Computed values

Q: What does PBEsol give for a (110)-oriented Zr4Ag surface [#87] (film 15.1 angstroms in thickness)?
A: The density of states within about 0.2 eV of the Fermi level is 1.294 states/eV per atom.